DFT results

r²SCAN on HSE06 geometries gives a complex of a boron atom occupying a gallium lattice site and an iron atom occupying a gallium lattice site (BGa–FeGa) in hexagonal gallium(III) nitride (charge +1, spin 3, about C1 symmetry, nucleus: Ga with 4 N at 1.95 to 1.96 Å, 3.23 Å from the atom with the most spin) (remark: a state with opposed spins is lower; not HSE06's ground state; the isotropic part lacks core polarization; in a test radical the isotropic part was over 25% off the all-electron value) an A$_{iso}$(⁶⁹Ga) of 6.41 MHz and a ⁶⁹Ga anisotropic hyperfine parameter b (A∥ = a + 2b) of 0.91 MHz.